Relaxed structures from a DFT study of these cases:
- Zn in place of one N atom in the top plane of the N-terminated ε-TaN(10-11) surface
- Zn in place of one N atom 0.8 Å below the N-terminated ε-TaN(10-11) surface
- Zn in place of one N atom 2.4 Å below the N-terminated ε-TaN(10-11) surface
- Zn in place of one N atom 4.8 Å below the N-terminated ε-TaN(10-11) surface

They can include metastable forms, forms that only their symmetry keeps from distorting, and reference structures, such as a clean host or a free molecule. Many lattices were held, and may come from another functional. Learned potentials proposed many of the starting structures, and made any amorphous part.

A slab (44 N, 45 Ta and 1 Zn atoms), relaxed in rev-vdW-DF2 with the first 33 atoms held:
90
Lattice="9.488 0 0 -3.4012 8.8574 0 0 0 25.2" pbc="T T F"
N 0.359 2.33 5.5
N 5.551 5.282 5.5
N 1.255 8.235 5.5
Ta 6.535 0.306 6.053
Ta 2.239 3.258 6.053
Ta -2.057 6.211 6.053
Ta 0.359 0.523 6.462
N 7.238 2.316 6.462
Ta 5.551 3.475 6.462
N 2.942 5.268 6.462
Ta 1.254 6.428 6.462
N -1.355 8.221 6.462
Ta 3.671 0.74 6.87
Ta -0.625 3.692 6.87
Ta 4.566 6.645 6.87
N 3.864 2.828 7.423
N -0.433 5.78 7.423
N 4.759 8.732 7.423
N 5.551 0.68 7.949
N 1.254 3.633 7.949
N 6.446 6.585 7.949
Ta 7.431 1.608 8.502
Ta 3.134 4.561 8.502
Ta -1.162 7.513 8.502
N 2.942 0.666 8.91
Ta 1.254 1.825 8.91
N -1.355 3.619 8.91
Ta 6.446 4.778 8.91
N 3.837 6.571 8.91
Ta 2.15 7.73 8.91
Ta 4.566 2.043 9.318
Ta 0.27 4.995 9.318
Ta 5.462 7.948 9.318
N -0.429 1.181 9.876
N 4.762 4.131 9.877
N 0.467 7.083 9.88
N 6.445 1.983 10.405
N 2.146 4.931 10.406
N -2.144 7.884 10.404
Ta 4.025 5.864 10.948
Ta 8.329 2.919 10.955
Ta -0.262 8.822 10.951
Ta 6.448 0.178 11.357
N 3.84 1.974 11.372
Ta 2.154 3.128 11.365
N -0.458 4.923 11.377
Ta -2.14 6.081 11.361
N 4.73 7.876 11.357
Ta 0.279 0.399 11.764
Ta 5.465 3.353 11.778
Ta 1.164 6.3 11.78
N 0.469 2.489 12.328
N 5.658 5.44 12.32
N 1.364 8.393 12.324
N 2.163 0.331 12.851
N 7.349 3.299 12.855
N 3.041 6.234 12.851
Ta 4.046 1.268 13.427
Ta -0.261 4.216 13.442
Ta 4.915 7.165 13.393
N 9.034 0.315 13.773
Ta 7.367 1.487 13.799
N 4.744 3.279 13.82
Ta 3.045 4.423 13.821
N 0.437 6.215 13.827
Ta -1.245 7.384 13.816
Ta 1.18 1.677 14.23
Ta 6.356 4.665 14.235
Ta 2.058 7.609 14.229
N 6.52 6.74 14.708
N 5.68 0.852 14.761
N 1.354 3.77 14.785
N 3.076 1.586 15.317
N 3.922 7.51 15.288
N -1.256 4.577 15.367
Ta 5.798 8.511 15.81
Ta 4.974 2.66 15.891
Ta 0.666 5.593 15.909
Ta 8.229 2.688 16.222
Ta 3.883 5.665 16.238
Ta -0.389 8.576 16.226
N 0.454 1.573 16.278
N 5.618 4.658 16.293
N 1.339 7.59 16.277
Ta -2.265 6.143 16.535
Ta 6.387 0.157 16.562
Ta 2.112 3.044 16.581
N 6.563 2.054 17.117
N 2.241 4.961 17.133
Zn -2.076 8.342 18.275

A slab (44 N, 45 Ta and 1 Zn atoms), relaxed in rev-vdW-DF2 with the first 33 atoms held:
90
Lattice="9.488 0 0 -3.4012 8.8574 0 0 0 25.2" pbc="T T F"
N 0.359 2.33 5.5
N 5.551 5.282 5.5
N 1.255 8.235 5.5
Ta 6.535 0.306 6.053
Ta 2.239 3.258 6.053
Ta -2.057 6.211 6.053
Ta 0.359 0.523 6.462
N 7.238 2.316 6.462
Ta 5.551 3.475 6.462
N 2.942 5.268 6.462
Ta 1.254 6.428 6.462
N -1.355 8.221 6.462
Ta 3.671 0.74 6.87
Ta -0.625 3.692 6.87
Ta 4.566 6.645 6.87
N 3.864 2.828 7.423
N -0.433 5.78 7.423
N 4.759 8.732 7.423
N 5.551 0.68 7.949
N 1.254 3.633 7.949
N 6.446 6.585 7.949
Ta 7.431 1.608 8.502
Ta 3.134 4.561 8.502
Ta -1.162 7.513 8.502
N 2.942 0.666 8.91
Ta 1.254 1.825 8.91
N -1.355 3.619 8.91
Ta 6.446 4.778 8.91
N 3.837 6.571 8.91
Ta 2.15 7.73 8.91
Ta 4.566 2.043 9.318
Ta 0.27 4.995 9.318
Ta 5.462 7.948 9.318
N -0.429 1.18 9.876
N 4.762 4.13 9.877
N 0.467 7.082 9.879
N 6.447 1.981 10.405
N 2.145 4.932 10.406
N -2.145 7.884 10.402
Ta 4.024 5.864 10.947
Ta -0.262 8.821 10.95
Ta 8.329 2.917 10.956
Ta 6.449 0.177 11.361
N 3.841 1.974 11.37
Ta 2.156 3.13 11.367
N -0.46 4.923 11.378
Ta -2.145 6.079 11.356
N 4.731 7.876 11.358
Ta 0.281 0.397 11.763
Ta 5.465 3.349 11.776
Ta 1.163 6.301 11.781
N 0.47 2.49 12.327
N 5.653 5.435 12.316
N 1.364 8.394 12.327
N 2.165 0.335 12.843
N 7.35 3.288 12.858
N 3.04 6.24 12.855
Ta 4.046 1.271 13.423
Ta -0.261 4.217 13.442
Ta 4.914 7.165 13.396
N 9.046 0.312 13.776
Ta 7.367 1.477 13.815
N 4.738 3.278 13.823
Ta 3.044 4.43 13.813
N 0.433 6.224 13.826
Ta -1.252 7.384 13.815
Ta 1.19 1.678 14.224
Ta 6.356 4.649 14.229
Ta 2.05 7.623 14.237
N 6.513 6.723 14.708
N 5.669 0.847 14.77
N 1.358 3.782 14.777
N 3.076 1.581 15.311
N 3.926 7.507 15.279
N -1.255 4.565 15.361
Ta 5.834 8.519 15.809
Ta 4.966 2.639 15.891
Ta 0.652 5.61 15.916
Ta 8.235 2.681 16.232
Ta -0.473 8.566 16.191
N 0.516 1.582 16.309
N 5.614 4.627 16.267
Ta 3.885 5.674 16.288
N 1.276 7.616 16.264
Ta -2.305 6.084 16.541
Ta 6.425 0.11 16.592
Ta 2.083 3.081 16.566
N 6.567 2.039 17.11
N 2.205 4.976 17.141
Zn 5.007 7.469 18.098

A slab (44 N, 45 Ta and 1 Zn atoms), relaxed in rev-vdW-DF2 with the first 33 atoms held:
90
Lattice="9.488 0 0 -3.4012 8.8574 0 0 0 25.2" pbc="T T F"
N 0.359 2.33 5.5
N 5.551 5.282 5.5
N 1.255 8.235 5.5
Ta 6.535 0.306 6.053
Ta 2.239 3.258 6.053
Ta -2.057 6.211 6.053
Ta 0.359 0.523 6.462
N 7.238 2.316 6.462
Ta 5.551 3.475 6.462
N 2.942 5.268 6.462
Ta 1.254 6.428 6.462
N -1.355 8.221 6.462
Ta 3.671 0.74 6.87
Ta -0.625 3.692 6.87
Ta 4.566 6.645 6.87
N 3.864 2.828 7.423
N -0.433 5.78 7.423
N 4.759 8.732 7.423
N 5.551 0.68 7.949
N 1.254 3.633 7.949
N 6.446 6.585 7.949
Ta 7.431 1.608 8.502
Ta 3.134 4.561 8.502
Ta -1.162 7.513 8.502
N 2.942 0.666 8.91
Ta 1.254 1.825 8.91
N -1.355 3.619 8.91
Ta 6.446 4.778 8.91
N 3.837 6.571 8.91
Ta 2.15 7.73 8.91
Ta 4.566 2.043 9.318
Ta 0.27 4.995 9.318
Ta 5.462 7.948 9.318
N -0.428 1.179 9.88
N 4.761 4.133 9.874
N 0.467 7.082 9.878
N 6.449 1.979 10.4
N 2.149 4.933 10.407
N -2.149 7.885 10.407
Ta -0.269 8.816 10.948
Ta 8.333 2.917 10.951
Ta 4.03 5.87 10.955
Ta 6.453 0.176 11.361
N 3.836 1.967 11.357
Ta 2.151 3.13 11.36
N -0.458 4.928 11.372
Ta -2.147 6.081 11.364
N 4.733 7.876 11.377
Ta 0.269 0.394 11.783
Ta 5.469 3.345 11.757
Ta 1.169 6.302 11.781
N 0.469 2.491 12.329
N 5.655 5.44 12.322
N 1.367 8.389 12.321
N 7.357 3.297 12.847
N 2.144 0.333 12.851
N 3.054 6.238 12.861
Ta 4.026 1.252 13.392
Ta -0.266 4.228 13.431
Ta 4.929 7.163 13.445
N 4.741 3.236 13.743
N 9.031 0.317 13.832
Ta 7.354 1.487 13.81
Ta 3.088 4.426 13.807
N 0.435 6.235 13.814
Ta -1.261 7.383 13.82
Ta 1.155 1.709 14.236
Ta 6.348 4.636 14.218
Ta 2.066 7.602 14.241
N 5.658 0.826 14.739
N 1.377 3.81 14.756
N 6.528 6.72 14.801
N 3.034 1.62 15.288
N -1.263 4.594 15.308
N 3.943 7.482 15.37
Ta 4.912 2.622 15.792
Ta 0.677 5.626 15.887
Ta 5.838 8.56 15.914
Ta 4.012 5.577 16.229
Ta -0.416 8.636 16.222
N 0.427 1.71 16.287
Ta 8.182 2.767 16.269
N 1.327 7.614 16.288
Ta 2.096 3.136 16.544
Ta 6.359 0.181 16.551
Ta -2.147 6.078 16.617
N 6.449 2.12 17.129
N 2.304 5.062 17.063
N -2.055 7.975 17.148
Zn 5.996 4.141 17.831

A slab (44 N, 45 Ta and 1 Zn atoms), relaxed in rev-vdW-DF2 with the first 33 atoms held:
90
Lattice="9.488 0 0 -3.4012 8.8574 0 0 0 25.2" pbc="T T F"
N 0.359 2.33 5.5
N 5.551 5.282 5.5
N 1.255 8.235 5.5
Ta 6.535 0.306 6.053
Ta 2.239 3.258 6.053
Ta -2.057 6.211 6.053
Ta 0.359 0.523 6.462
N 7.238 2.316 6.462
Ta 5.551 3.475 6.462
N 2.942 5.268 6.462
Ta 1.254 6.428 6.462
N -1.355 8.221 6.462
Ta 3.671 0.74 6.87
Ta -0.625 3.692 6.87
Ta 4.566 6.645 6.87
N 3.864 2.828 7.423
N -0.433 5.78 7.423
N 4.759 8.732 7.423
N 5.551 0.68 7.949
N 1.254 3.633 7.949
N 6.446 6.585 7.949
Ta 7.431 1.608 8.502
Ta 3.134 4.561 8.502
Ta -1.162 7.513 8.502
N 2.942 0.666 8.91
Ta 1.254 1.825 8.91
N -1.355 3.619 8.91
Ta 6.446 4.778 8.91
N 3.837 6.571 8.91
Ta 2.15 7.73 8.91
Ta 4.566 2.043 9.318
Ta 0.27 4.995 9.318
Ta 5.462 7.948 9.318
N -0.428 1.18 9.883
N 4.768 4.132 9.879
N 0.468 7.08 9.87
N 6.444 1.982 10.406
N 2.153 4.918 10.4
N -2.153 7.884 10.405
Ta -0.256 8.834 10.928
Ta 8.324 2.913 10.959
Ta 4.041 5.86 10.958
Ta 6.448 0.177 11.36
N 3.843 1.983 11.359
Ta 2.147 3.12 11.364
N -0.461 4.914 11.375
Ta -2.151 6.078 11.379
N 4.727 7.876 11.36
Ta 0.252 0.395 11.79
Ta 5.463 3.354 11.788
Ta 1.187 6.287 11.757
N 0.461 2.486 12.338
N 1.358 8.386 12.307
N 5.651 5.429 12.363
N 2.15 0.412 12.79
N 3.041 6.227 12.844
N 7.348 3.274 12.861
Ta 4.021 1.263 13.413
Ta 4.874 7.208 13.425
Ta -0.271 4.195 13.454
Ta -1.031 7.434 13.577
Ta 7.305 1.481 13.837
N 4.736 3.241 13.826
Ta 3.071 4.421 13.814
N 0.504 6.154 13.799
N 8.972 0.343 13.872
Ta 2.027 7.595 14.224
Ta 1.129 1.672 14.264
Ta 6.392 4.559 14.299
N 5.606 0.816 14.782
N 1.383 3.767 14.764
Zn 6.724 6.888 15.047
N 2.987 1.521 15.329
N 3.844 7.53 15.317
N -1.216 4.456 15.425
Ta 4.88 2.594 15.914
Ta 0.667 5.554 15.915
Ta -0.633 8.443 16.149
Ta 5.591 8.721 16.057
Ta 3.958 5.653 16.192
Ta 8.085 2.635 16.346
N 1.197 7.569 16.264
N 0.434 1.716 16.398
N 5.639 4.493 16.366
Ta 6.242 0.098 16.612
Ta 2.099 3.08 16.572
Ta -2.169 5.67 16.959
N 2.279 4.998 17.089
N -2.257 7.693 17.142
N 6.378 1.973 17.199

A slab (44 N, 45 Ta and 1 Zn atoms), relaxed in rev-vdW-DF2 with the first 33 atoms held:
90
Lattice="9.488 0 0 -3.4012 8.8574 0 0 0 25.2" pbc="T T F"
N 0.359 2.33 5.5
N 5.551 5.282 5.5
N 1.255 8.235 5.5
Ta 6.535 0.306 6.053
Ta 2.239 3.258 6.053
Ta -2.057 6.211 6.053
Ta 0.359 0.523 6.462
N 7.238 2.316 6.462
Ta 5.551 3.475 6.462
N 2.942 5.268 6.462
Ta 1.254 6.428 6.462
N -1.355 8.221 6.462
Ta 3.671 0.74 6.87
Ta -0.625 3.692 6.87
Ta 4.566 6.645 6.87
N 3.864 2.828 7.423
N -0.433 5.78 7.423
N 4.759 8.732 7.423
N 5.551 0.68 7.949
N 1.254 3.633 7.949
N 6.446 6.585 7.949
Ta 7.431 1.608 8.502
Ta 3.134 4.561 8.502
Ta -1.162 7.513 8.502
N 2.942 0.666 8.91
Ta 1.254 1.825 8.91
N -1.355 3.619 8.91
Ta 6.446 4.778 8.91
N 3.837 6.571 8.91
Ta 2.15 7.73 8.91
Ta 4.566 2.043 9.318
Ta 0.27 4.995 9.318
Ta 5.462 7.948 9.318
N -0.44 1.164 9.892
N 4.761 4.128 9.891
N 0.469 7.089 9.882
N 6.429 1.968 10.399
N 2.152 5.014 10.363
N -2.137 7.861 10.389
Ta 8.248 2.989 10.928
Ta 4.025 5.869 10.96
Ta -0.264 8.797 10.976
Ta 2.38 3.189 11.16
Ta 6.455 0.171 11.376
N 3.908 1.906 11.385
N -0.503 4.972 11.384
Ta -2.18 6.084 11.378
N 4.71 7.839 11.388
Ta 0.305 0.241 11.838
Ta 5.456 3.335 11.804
Ta 1.143 6.303 11.8
N 1.379 8.38 12.345
Zn 0.587 2.539 12.435
N 5.622 5.422 12.358
N 2.184 0.249 12.928
N 7.298 3.328 12.887
N 3.011 6.197 12.883
Ta 4.036 1.228 13.47
Ta -0.41 4.364 13.536
Ta 4.889 7.122 13.475
Ta 7.426 1.484 13.817
Ta 2.958 4.365 13.834
N 9.051 0.212 13.894
N 4.674 3.244 13.853
N 0.453 6.247 13.884
Ta -1.257 7.339 13.894
Ta 6.277 4.632 14.288
Ta 2.048 7.593 14.265
Ta 1.204 1.498 14.459
N 5.698 0.837 14.772
N 6.51 6.701 14.842
N 1.287 3.742 14.868
N 3.899 7.465 15.345
N 3.092 1.552 15.434
N -1.322 4.542 15.433
Ta 4.939 2.621 15.943
Ta 0.641 5.586 15.976
Ta 5.789 8.485 15.997
Ta 8.183 2.655 16.287
N 5.559 4.611 16.345
Ta 3.834 5.635 16.282
N 1.323 7.579 16.346
Ta -0.457 8.545 16.333
N 0.429 1.62 16.476
Ta 6.358 0.118 16.59
Ta 2.056 3.075 16.645
Ta -2.283 6.002 16.647
N 6.518 2.019 17.161
N 2.188 4.974 17.206
N -2.122 7.885 17.231
